DFT results

## Si(100)-(2×1), with one Br on each dimer atom, etch step (*Si)2SiBr2 + Br(g) → (*Si)SiBr3 + *Si• (Br• breaking the Si-Si back bond; once the site has reacted with 1 Br2), 1.18 nm² cell
RPBE//r2SCAN+rVV10 results
remark: r2SCAN+rVV10 missed its lab check on barriers; a barrierless path may exist; a lower path may exist; includes the strain of a crowded layer; its electronic state is in doubt; one ligand starts as a bridge to another atom; other bonds change too; semilocal DFT tends to lower or remove radicals' barriers; the saddle covers only part of the step
E(TS) − E(adsorbed state): 0.92 eV

## alpha-cristobalite SiO2 (101) surface, single silanol coverage 4.9 /nm², reaction O-H* + P(NMe2)3 → O-P(NMe2)2* + HNMe2 (first ligand exchange), 1.63 nm² surface cell
r2SCAN+rVV10 results
remark: this method missed its lab check on barriers
barrier height referenced to the adsorbed state: 1.09 eV
apparent activation energy (TS relative to the separated reactants): 0.09 eV
Ea,rev (from an intermediate): 1.31 eV
overall barrier height, largest energy difference between any state and a later, higher one, counting desorption: 1.09 eV

## amorphous Al2O3 with 7.2 OH per nm², reaction OH* + iPrOH → OiPr* + H2O (iPrOH = isopropanol), 1.11 nm² cell
rev-vdW-DF2//r2SCAN+rVV10 results
remark: r2SCAN+rVV10 missed its lab check on barriers; one patch of a glass that a learned potential made; the slab has a lower form
surface reaction barrier starting from the adsorbed state: 0.97 eV
apparent barrier (transition state vs. separated reactants): -0.14 eV

## Si0.5Ge0.5(100), with OH on each dimer's Si and H on its Ge, on alternate sides of the row, etch step (*Ge)(*GeH)(*Si)Si(OH) + HF(g) + H2O(g) → (*Ge)(*GeH)(*Si)SiF + H2O(g) + H2O(g) (HF replacing OH, with H2O as the proton's relay), at the Si that starts bonded to O at 1.66, Si at 2.36, Ge at 2.40 and Ge at 2.47 Å, whose 1.66 Å bond breaks, 1.22 nm² cell
HSE06-D3(BJ)//r2SCAN+rVV10 with a ωB97M-V cluster correction results
remark: r2SCAN+rVV10 missed its lab check on barriers; one random arrangement of the alloy; the saddle covers only part of the step
E_act (adsorbed reactants → TS): 0.58 eV
E(TS) − E(separated reactants): -0.61 eV
reverse activation barrier with respect to the adsorbed final state: 0.55 eV
overall activation barrier including desorption (largest uphill energy difference from any state to a later one): 0.79 eV

## bare Pt(111) surface, reaction MoCl5 → MoCl4* + Cl* at a full inhibitor layer of bis(dimethylamino)dimethylsilane (bound by SiMe2(NMe2)2 → SiC6H17N2* + ½ H2; 1.2 per nm²), less one molecule per cell,, 1.67 nm² supercell
optB88-vdW//r2SCAN+rVV10 results
remark: not checked against measurements; its electronic state is in doubt
surface reaction barrier starting from the adsorbed state: 0.19 eV

## β-Si3N4(0001) with 6.0 OH and 6.0 NH per nm², carrying the product of O-H* + MoF6 → O-MoF5* + HF, reaction MoF5* + H2 → MoHF4* + HF, 1.50 nm² supercell
rev-vdW-DF2//r2SCAN+rVV10 results
remark: not checked against measurements; the slab has a lower form
surface reaction barrier starting from the adsorbed state: 1.45 eV
apparent barrier (transition state vs. separated reactants): 1.41 eV
reaction energy with the products still adsorbed, referenced to the separated reactants: 0.72 eV
reaction energy to the fully separated products, referenced to the separated reactants: 1.32 eV
desorption energy E_des of the gas-phase product: 0.60 eV